First-principles data

magnesium aluminum oxide spinel(110) slab, terminated by half a plane of Al over O by DFT-r2SCAN → surface formation energy 2.09 J/m² [experiment: MgAl2O4 (spinel, Fd-3m): mean surface energy 1.8 J/m² (surface enthalpy, derived indirectly, oxide melt solution calorimetry)]
argutite (germanium oxide), O-site C by DD-RSH-CAM (remark: further charges may be stable) → (0/−) level relative to the valence band maximum 3.14 eV, (0/−) level's depth below the conduction band minimum 2.06 eV
Cu₂Si₀.₇₅Ge₀.₂₅Se₃ [No. 9], randomly mixed alloy by DFT-r2SCAN → average nearest-neighbor distance d(Si–Se) 2.33 Å, average nearest-neighbor distance d(Ge–Se) 2.43 Å
InSe₂ [No. 12] by r2SCAN+rVV10 → exfoliation energy per unit area 17.8 meV Å⁻², per-atom exfoliation energy 42 meV atom⁻¹, monolayer IP 5.90 eV, electron affinity EEA of the free-standing monolayer 5.02 eV
Al₁₆Rh₇Sc₆(110) slab [No. 225], terminated by Sc₂Rh₃Al₈ over 2 Al by DFT-r2SCAN → work function 4.50 eV
ZnCdGe₂P₄(001) slab [No. 82], terminated by half a plane of P over ZnGe, from the bulk band edges by DFT-r2SCAN → VBM depth below vacuum 5.62 eV
Be₂GeSiAs₄ [No. 82], Be-site Li, site 2c at 0 0.5 0.25, in the growth that favours it most by r2SCAN with HSE06 band edges → energy of formation for net charge 0 with the electron chemical potential at the VBM 1.30 eV, energy of formation for net charge -1 with the electron chemical potential at the VBM 1.34 eV
cubic dimagnesium silicide, Mg-site Al by r2SCAN with HSE06 band edges (remark: further charges may be stable) → (+/0) level relative to the valence band maximum 0.55 eV, (+/0) level's depth below the conduction band minimum 0.01 eV